We ran r2SCAN on ScCoSi₃ (scandium cobalt silicide) in I4mm and found that its N(EF) is 0.29 per eV per atom. When Mn in C2/m is calculated with r2SCAN, the N(EF) is 0.65 per eV per atom. When W₂Al₅ intermetallic in P4/mbm is calculated with r2SCAN, the N(EF) is 0.41 per eV per atom. When Mg₂NiIn intermetallic in P6₃/mmc is calculated with r2SCAN, the N(EF) is 0.37 per eV per atom.